First-principles data

VTaZrSi₆ (#3) by BLYP -> volume 15.6 Å³/atom
TiTlAuAg₂Se₄ (#111) by HSE12 -> calculated smallest direct gap 2.782 eV, hole mass (harmonic mean over directions) 0.552 m_e, shear modulus (Hill average) 5.26 GPa, Young's modulus (Hill average) 14.99 GPa, elastic constant C11 49.11 GPa, elastic constant C12 24.69 GPa